{"formula": "orthorhombic Al2PAs", "sg": "Pmn21, orthorhombic", "xc": "PBEsol", "heat of formation [eV atom⁻¹]": -0.50}
{"formula": "orthorhombic Al4AsP2Sb", "sg": "Amm2, orthorhombic", "xc": "PET-MAD-S 1.6 (machine-learned potential)", "heat of formation [eV atom⁻¹]": -0.53}
{"formula": "Sr2HfTiO6", "sg": "I4/m", "xc": "PBEsol", "heat of formation [eV atom⁻¹]": -3.39}
{"formula": "trigonal Sn3S4Se2", "sg": "P-3m1, trigonal", "xc": "MACE-MPA-0+D3(BJ) (machine-learned potential)", "heat of formation [eV atom⁻¹]": -0.49}
{"formula": "monoclinic La2ScInO6", "sg": "P21/c, monoclinic", "xc": "PBEsol", "heat of formation [eV atom⁻¹]": -3.13}
{"formula": "pyrite palladium diselenide", "xc": "r²SCAN", "heat of formation [eV atom⁻¹]": -0.29}
{"formula": "monoclinic Sc2TiSiO7", "sg": "Cm, monoclinic", "xc": "PBE", "remark": "doubtful: it includes the strain energy of another functional's geometry", "heat of formation [eV atom⁻¹]": -3.20}
{"formula": "triclinic ZnCdHg10Te12", "sg": "P1, triclinic", "xc": "PBEsol", "heat of formation [eV atom⁻¹]": -0.13}
{"formula": "normal spinel magnesium gallium oxide", "xc": "PBEsol", "heat of formation [eV atom⁻¹]": -2.25}
{"formula": "CsNaF2", "sg": "R-3m", "xc": "PBE", "heat of formation [eV atom⁻¹]": -2.55}
{"formula": "monoclinic GeSiN2O", "sg": "Cc, monoclinic", "xc": "MACE-MPA-0 (machine-learned potential)", "heat of formation [eV atom⁻¹]": -1.19}
{"formula": "rhombohedral Mg8ZnCdO10", "sg": "R-3m, rhombohedral", "xc": "PBE", "heat of formation [eV atom⁻¹]": -2.39}